First-principles data

Calculations on interstitial H near the interface of amorphous Al2O3 on monolayer MoS2 (0.1 Å into the monolayer MoS2 from interface 2, bonded to 1 O at charge +1, bonded to 1 Al at charge -1, Fermi level at the VBM of monolayer MoS2, against H2 molecules) with HSE06+D3(BJ) (remark: one site in one model; includes a wider rearrangement of the stack; not converged with the cell's size; not checked against measurements) yield a ΔH_f (q = 0) of 0.46 eV.

Calculations on a Si atom (bonded to 3 O at 1.61 to 1.65 Å and 1 Si at 2.43 Å; 1.4 Å from the defect's centre; 7.1 Å into the amorphous SiO2 from the other interface) at an O vacancy (charge 0; 7.6 Å into the amorphous SiO2 from the interface) in a stack of SiO2 (amorphous) on MoS2 (monolayer) with HSE06 on HSE06+D3(BJ) geometries (remark: one small model of the interface) yield an IAO partial charge on Si in the ground state of 1.39 e.